Simulation summary

MgCd4O5 (space group I4/m) was studied in HSE06 with spin–orbit coupling, where its n_i at 900 K equals 3e+16 cm⁻³.

SrY₂Si₃O₁₀ (space group #2) was studied in r2SCAN, where its formation enthalpy equals -3.4 eV per atom.

NaHSeO4 (space group P21/c) was studied in r2SCAN, where its axial strain ε_a (%) at a volume strain of 1% equals 0.30, its percent change in lattice parameter b per 1% change in volume equals 0.35 and its relative change in cell parameter c (%) for a relative volume change of 1% equals 0.37.

Within r2SCAN, Zr2TiPd4Sb4 (space group I-42m) (at 600 K) is found to have a median mean free path of heat carriers of 49 nm, a median heat-carrier speed of 2.3 km/s and a median τ_ph (heat carriers) of 17 ps.

Within r2SCAN+rVV10, LaI₃ (space group #63) (at 600 K) is found to have a κ_lat of 0.71 W/mK, a lattice thermal conductivity without isotope scattering of 0.71 W/mK, a lattice thermal conductivity κ_L for 100 nm grains of 0.62 W/mK, a lattice thermal diffusivity (D_lat) of 0.67 mm²/s, a constant-volume heat capacity of 1.06 MJ/(m³ K) and an anharmonic linewidth/frequency (heat-capacity-weighted, %) of 5.3.

Ba₂ErRuO₆ (space group #225) was studied in r2SCAN and HSE06, where its highest longitudinal-optic (LO) polar mode frequency equals 718 cm-1.

Holes in OsGe2 (space group C2/m) was studied in r2SCAN with spin–orbit coupling (remark: The undoped crystal's own electrons and holes change the coefficient by 10 μV/K or more up to 10²⁰ per cm³ at 300 K, up to 10²⁰ at 600 K and up to 10²¹ at 900 K, and the second set's often at heavier doping and lower temperature too. Those values hang on the overlap, and on giving electrons and holes the same relaxation time. HSE06 gives these bands a gap of 0.22 eV), where its (S²σ/τ)_max at T = 600 K subject to abs(S) ≥ 100 μV/K equals 33 ×10¹⁰ W/(m K² s) and its (S²σ/τ)_max at T = 900 K subject to abs(S) ≥ 100 μV/K equals 45 ×10¹⁰ W/(m K² s).

Within r2SCAN, Sr5Si2N6 (space group C2/c) is found to have a highest longitudinal-optic (LO) polar mode frequency of 889 cm-1.